{"formula": "β-Ga2O3", "sg": "C2/m", "case": "erbium atom occupying a gallium lattice site, 4i Wyckoff site, 6 O neighbours, mean distance 2.00 Å", "xc": "DFT-HSE06", "remark": "this charge state isn't settled", "Er–O nearest-neighbour bond length for charge +1 [Å]": 2.15, "off-center distance of the Er dopant, charge state +1 [Å]": 0.20, "Er–O nearest-neighbour bond length for charge 0 [Å]": 2.13, "off-center distance of the Er dopant, charge state 0 [Å]": 0.15}
{"formula": "ZrO2", "sg": "Pca21", "case": "erbium atom occupying a zirconium lattice site", "xc": "DFT-r2SCAN", "Er–O nearest-neighbour bond length for charge 0 [Å]": 2.18, "off-center distance of the Er dopant, charge state 0 [Å]": 0.09}
{"formula": "polar orthorhombic HfO2", "sg": "Pca21", "case": "erbium atom occupying a hafnium lattice site", "xc": "DD-RSH-CAM", "Er–O nearest-neighbour bond length for charge +1 [Å]": 2.10, "off-center distance of the Er dopant, charge state +1 [Å]": 0.25, "Er–O nearest-neighbour bond length for charge -1 [Å]": 2.15, "off-center distance of the Er dopant, charge state -1 [Å]": 0.05}
{"formula": "ZnInGaO4", "sg": "R3m", "case": "erbium atom occupying a gallium lattice site", "xc": "DD-RSH-CAM", "remark": "this charge state isn't settled", "Er–O nearest-neighbour bond length for charge +2 [Å]": 2.04, "off-center distance of the Er dopant, charge state +2 [Å]": 0.46, "Er–O nearest-neighbour bond length for charge +1 [Å]": 2.09, "off-center distance of the Er dopant, charge state +1 [Å]": 0.05, "Er–O nearest-neighbour bond length for charge 0 [Å]": 2.11, "off-center distance of the Er dopant, charge state 0 [Å]": 0.04}